DFT results

a-InGaZnO₄, O atom (bonded to 1 In and 2 Ga; to 1 In, 2 Ga and 1 Zn without the defect; 2.75 Å from the defect) at an O vacancy holding two H (charge 0; as two H on metals; the missing O was bonded to 1 In, 1 Ga and 1 Zn; nearest metals Ga at 1.9 Å, Zn at 2.3 Å, In at 2.5 Å, Ga at 2.8 Å and Ga at 3.1 Å) / DFT (r2SCAN) (remark: such values missed their lab check; a learned potential made the glass; includes a lasting rearrangement of the glass) / nuclear quadrupole coupling constant C_Q of ¹⁷O 3.40 MHz / EFG asymmetry parameter η 0.69
oxidative attack of H₂O₂ on the Si–Ge bond of the SiH₂(OH)–Ge(SiH₃)₃ cluster model of SiGe in water, reactants plus 3 explicit H2O, etchant conc. 1 M, multistep oxidative route / B3LYP-D4/C-PCM (remark: this method missed its lab check; ωB97M-V's barriers for Ge and SiGe are far above those from measured etch rates) / increase in Gibbs energy at 25 °C across the pair of points setting the barrier in ωB97M-V 77.7 kJ mol⁻¹
wurtzite GaN, Ca replacing Ga (Ca_Ga), net spin moment: 1 μB for charge 0, 0 μB for charge -1 / DD-r2SCAN (remark: such values missed their lab check) / Eem for electron capture at q = 0 (vertical, if radiative) 2.24 eV / vertical valence-band-to-defect transition energy, initial charge 0 1.45 eV
reaction MoH2(EtCp)2(g) + 2 NH3(g) → Mo(s) + 6 C2H4(g) + 2 HCN(g) / optB88-vdW//rev-vdW-DF2 (remark: this method missed its lab check, putting depositions too far uphill) / reaction energy (electronic) 6.14 eV / ΔrG at 200 °C, pi = 1 bar for every gas 1.58 eV / ΔrG at 300 °C, pi = 1 bar for every gas 0.71 eV / ΔrG at 400 °C, pi = 1 bar for every gas -0.15 eV
one adsorbed ruthenium atom at a step with a triangular microfacet (B type) on the (111) surface of iridium / r2SCAN+rVV10 (remark: this method missed its lab check on barriers; functionals disagree on its spin) / hopping activation energy on the upper side of the step, on the terrace 0.253 eV / step-edge diffusion barrier (hopping along the step's foot) 0.835 eV / downhill hopping barrier across the step, from the upper edge 0.407 eV / ΔEES for the hopping mechanism, ETS(descent) − ETS(terrace) 0.186 eV / push-out barrier for step descent, from the upper edge 0.518 eV / Ehrlich–Schwöbel barrier via atomic exchange (saddle-point energy at the step minus that on the terrace) 0.297 eV
oxygen vacancy near the a-HfO₂/a-InGaZnO₄ interface, d = 4.0 Å from interface 1 into a-InGaZnO₄, local coordination 3 × Ga / hybrid DFT (HSE06) (remark: one site in one model; a metastable level; the glass itself may hold the carrier; not converged with the cell's size; this method missed its lab check; includes rebonding) / vertical CTL (+1 → 0) referenced to the VBM of a-InGaZnO₄ 3.36 eV / Franck-Condon relaxation energy in charge state 0 after the vertical transition from +1 1.31 eV / vertical CTL (0 → +1) referenced to the VBM of a-InGaZnO₄ 0.91 eV / Franck-Condon relaxation energy in charge state +1 after the vertical transition from 0 1.14 eV / configuration-coordinate difference ΔQ between the +1 and 0 charge states 14.1 amu^½ Å
the gas-phase dissociative ionization e⁻ + SiH2I → SiH2 + I⁺ + 2 e⁻ / r2SCAN-D4//ωB97X-D3(BJ) (remark: not checked against measurements) / thermochemical threshold Eth(0 K) 13.03 eV
the gas-phase abstraction In(CH3)3 + H → In(CH2)(CH3)2 + H2 / ωB97M-V//ωB97X-D3(BJ) / enthalpy change of the reaction at 298 K -12.3 kJ mol⁻¹ / reaction free energy ΔG at 100 °C and 1 bar -20.8 kJ mol⁻¹ / reaction free energy ΔG at 200 °C and 1 bar -23.7 kJ mol⁻¹ / reaction free energy ΔG at 300 °C and 1 bar -26.8 kJ mol⁻¹ / reaction free energy ΔG at 400 °C and 1 bar -29.9 kJ mol⁻¹
Si(100)-(2×1), with one NH2 and one H on each dimer, and every NH2 on the same side of the row, surface N atom (bonded to H and Si, and to Si of the adsorbate; donating an H bond to N; level with the adsorbate-free surface's top heavy atom) beside the adsorbed product of the step N-H* + SiMe3(NMe2) → N-SiMe3* + HNMe2, coverage 0.85 per nm² / r2SCAN+rVV10 (remark: the product may have lower forms) / bonded N–H distance 1.02 angstrom / bonded N–Si distance 1.73 angstrom / substrate–adsorbate bond distance d(N–Si) 1.73 angstrom / H-to-acceptor separation in the H bond donated to nitrogen 2.26 angstrom
bare monoclinic HfO2(-111), reaction Hf(NEtMe)4 → Hf(NEtMe)3* + NEtMe* (dissociative adsorption), 1.31 nm² cell / r2SCAN+rVV10 / zero-point vibrational contribution to the energy of reaction, with the separated reactants as the zero of energy and the product as the final state 0.05 eV
a-Al₂O₃ (7.2 OH/nm²), reaction O-H* + EtI → O-C2H5* + HI (EtI = iodoethane), 1.11 nm² supercell / HSE06-D3(BJ)//r2SCAN+rVV10 (remark: not checked against measurements; one patch of a glass that a learned potential made; other bonds change too; the slab has a lower form) / final-state energy with products adsorbed, relative to reactants at infinite separation 0.03 eV / ΔE_rxn (separated reactants → separated products) 0.34 eV / energy of desorption of the volatile product 0.31 eV
dissociative attachment of a free electron to ZrOBr₂ (gas phase, products ZrBr₂⁻ and O) / r2SCAN-D4//ωB97X-D3(BJ) (remark: not checked against measurements; a ground state's spin is unsure) / thermochemical threshold Eth(0 K) 6.39 eV
substrate-free Hf₀.₅Zr₀.₅O₂ film with a thickness of 5 cation layers, cut parallel to the (111) plane of the polar Pca21 crystal, polarization along the c axis, alternating Hf/Zr layers, coverage of 1 H₂O per 45 Å² on each surface / r2SCAN+rVV10 (remark: not checked against measurements) / avg. OH–cation bond length (OH bound to 1 cation, positive polar face) 2.03 angstrom / mean atoms-in-molecules (AIM) charge of OH linked to 1 cation on the positively poled face -0.66 e / d_avg(OH–cation) for 2-fold coordination at the positive polar surface 2.17 angstrom / avg. Bader partial charge of OH (bound to 2 cations, positive polar surface) -0.70 e
TiNi2Cu (Pmmn), with the a axis shorter than b / r2SCAN+SOC (remark: not checked against measurements) / total Fermi surface area, summed over both spins 25.9 Å⁻² / Fermi velocity averaged over the Fermi surface 4.25 ×10⁵ m/s / N(EF) 0.504 states/(eV atom)
bixbyite In₂O₃ (Ia3̄), Mn replacing In (Mn_In), charge +1, spin 3/2, on the In site with 6 O at a mean 2.18 Å, about S6 symmetry, nucleus: O with 1 Mn at 1.96 Å and 3 In at 2.21 to 2.28 Å, 1.96 Å from the atom with the most spin, mean of 6 alike / r2SCAN on HSE06 geometries / ¹⁷O quadrupole coupling constant -3.81 MHz / integrated spin magnetization in the atom's Voronoi volume -0.009 electrons
MFM capacitor at V = 0 (film: Pca21 Hf₀.₅Zr₀.₅O₂ (111), both electrodes: MoN (0001) with Mo termination), 6 cation planes in the ordered alloy film, lattice mismatch taken up by straining the NiAs-type MoN, sharp-interface monodomain model, polarization relative to the cubic fluorite parent / r2SCAN+rVV10 (remark: not checked against measurements) / minor principal strain imposed on the electrode to fit the film (positive in tension) -5.4 % / max. principal electrode strain for lattice matching to the film (tensile > 0) -2.9 %
[In(C₂H₂O₂S)(H₂O)₄]+ (solvent: water), distorted octahedral, singlet, ligand bound by 1 carboxyl O and 1 thiol S; ligand, in any protonation state: thioglycolate / ωB97M-V/SMD//B3LYP-D4 with no outer waters / IAO net charge q(In) 1.44 e / intrinsic atomic orbital charge on the thioglycolate ligand -1.12 e / average net charge per water ligand from IAO population analysis 0.17 e / intrinsic atomic orbital (IAO) charge of the most positive hydrogen 0.443 e
gas-phase dissociative electron attachment e⁻ + ZrCl3(dmp) → ZrCl3⁻ + dmp, dmp: 3-dimethylaminopropyl / B2GP-PLYP-D3(BJ)//ωB97X-D3(BJ) (remark: not checked against measurements; a ground state's spin is unsure; spin-contaminated) / thermochemical threshold Eth(0 K) 2.60 eV
lithium-doped ZrO₂, monoclinic P21/c polymorph, 6.25% cation-site substitution, 4.69% of O sites vacant as compensation, no applied stress, one SQS realization with cell contents Zr₃₀Li₂O₆₁ / hybrid DFT (HSE06) (remark: not checked against measurements) / shortest pseudocubic lattice parameter 5.153 angstrom / intermediate edge length of the pseudocubic cell 5.169 angstrom / largest of the three pseudocubic cell lengths 5.317 angstrom
a-HfO₂/a-InGa₃Zn₂O₈ stack, In atom (bonded to 4 O at 2.09 to 2.36 Å and 1 In at 2.99 Å; 1.9 Å from the defect's centre; 3.5 Å into the amorphous InGa3Zn2O8 from the interface) at an O vacancy (charge 0; 4.1 Å into the amorphous InGa3Zn2O8 from the interface) in a stack / HSE06 ΔSCF (remark: atoms' shifts narrowly missed their lab check; one small model of the interface; includes a wider rearrangement of the stack) / core-level shift (CLS) of In 3d from its mean binding energy inside the pristine (defect-free) amorphous InGa₃Zn₂O₈ -0.51 eV
TS1 for Si–O bond cleavage in SiF₃-OSi(OH)₃ (SiO₂ cluster model) by aqueous HF₂⁻, 3 further explicit waters, etchant at 1 mol/L, associative path; at this point: Si-F forms and H transfer / ωB97M-V/SMD//B3LYP-D4 / Si-O Wiberg bond order (bond to the leaving group) 0.77 / central Si atomic charge (IAO) 2.09 e / IAO charge q(O) of the leaving atom -1.02 e / Wiberg index for the partially formed Si-F bond 0.18
gas-phase reaction Fe(dmap)3 + H2O → Fe(OH)(dmap)2 + Hdmap, dmap: 1-dimethylamino-2-propoxo / transition-state theory on r2SCAN-D4//PBE0-D3(BJ) (remark: not checked against measurements; the saddle lies below the separated products; the reactants first form a complex; the barrier from the reactants' complex may be much higher) / common logarithm of the pseudo-unimolecular rate constant in s⁻¹ at 200 °C with the co-reactant at 100 Pa 2.3 / common logarithm of the pseudo-unimolecular rate constant in s⁻¹ at 300 °C with the co-reactant at 100 Pa 2.1 / common logarithm of the pseudo-unimolecular rate constant in s⁻¹ at 400 °C with the co-reactant at 100 Pa 2.0
Ni adsorbed on free-standing single-layer GaSe / hybrid DFT (HSE06) (remark: the same atoms are lower as another defect; such sites, shapes and spins missed their lab check) / shortest Ni–Ga interatomic distance at charge -2 2.27 angstrom / Bader charge of Ni for the defect in charge state -2 0.02 e
perovskite (SrHfO₃)_8 cell with Mg occupying 1 and Ta occupying 2 of the Hf positions, most favorable arrangement found, cell and ions relaxed, space group P1̄, referred to pseudo-cubic axes a ≤ b ≤ c / PBEsol on r2SCAN+rVV10 geometries (remark: not checked against measurements) / average BEC of Ta along a 6.94 e / average Ta Born charge Z* parallel to b 6.41 e / mean Z*cc(Ta) 6.42 e / average BEC of Hf along a 5.72 e / average Hf Born charge Z* parallel to b 5.82 e / mean Z*cc(Hf) 5.81 e